According to DFT-r2SCAN, cleavage on the (100) plane of PdSi (Pnma) (MnP-type structure, axes b < a < c) (remark: this method missed its lab check; leaves out plastic flow and lattice trapping) has a Griffith K_Ic for the least tough crack-front direction of 0.77 MPa m^0.5 and an ideally brittle (Griffith) mode I toughness, maximised over crack front orientation of 0.85 MPa m^0.5. At the DFT-r2SCAN level, cleavage fracture on (0001) planes in hexagonal tantalum(III) nitride (P-62m) (ε-type structure) (remark: this method missed its lab check; r2SCAN probably overstates the clean faces' magnetism; leaves out plastic flow and lattice trapping) shows a mode I Griffith fracture toughness of 1.98 MPa m^0.5.